{"formula": "CoBr2", "case": "sheet, +1.6% uniaxial strain along a shortest lattice vector", "xc": "revPBE", "magnetic moment per atom [Bohr magnetons per atom]": 1.00}
{"formula": "Pb2In2O5", "sg": "Ima2", "xc": "HSE06", "computed lowest direct band-gap energy E_dir [eV]": 2.353}